First-principles data

Formula	Case	Functional	Remark	Result
α-cristobalite SiO2(101) with 4.9 single silanols per nm²	N atom (in C7H11HfN; bonded to 2 C and Hf; accepting an H bond from O) of the adsorbed product of the step O-Hf(C5H5)(NMe2)2* + H → O-Hf(C5H5)(NMe2)* + HNMe2 (earlier: HfCp(NMe2)3 binds at O-H and loses NMe2 as HNMe2), coverage 0.61 per nm²	PBEsol ΔSCF on r2SCAN+rVV10 geometries	its lab check passed, but had no case like this; the product may have lower forms	N 1s core-level binding energy (CLBE, from the surface's pre-adsorption vacuum level, aligned to one measured peak) 403.18 eV
NH₂- and NH-covered beta-phase Si₃N₄(0001) (6.0 and 6.0 per nm², respectively)	surface N atom (bonded to 2 H and Si, and to Si of the adsorbate; donating an H bond to N; level with the adsorbate-free surface's top heavy atom) beside intact adsorbed SiF2, coverage = 0.67/nm2	PBEsol ΔSCF on r2SCAN+rVV10 geometries	its lab check passed, but had no case like this; at best metastable, as a reacted form is lower	N 1s core-level binding energy (CLBE, from the surface's pre-adsorption vacuum level, aligned to one measured peak) 402.96 eV; XPS chemical shift of N 1s from the substrate component 2.41 eV